Simulation summary

According to DFT (LDA), Al3GaTeSeS2 [P1] has a me* of 0.42 m_0.